First-principles data

When WMoCSi (space group Pmm2) is calculated with PET-OMAD-S (machine-learned potential) (remark: without LO-TO splitting), the top zone-centre optical mode is 575 cm-1. When orthorhombic In₂CrO₅ (space group Cmcm) is calculated with PBE+U, the volume per atom is 13.5 Å3/atom.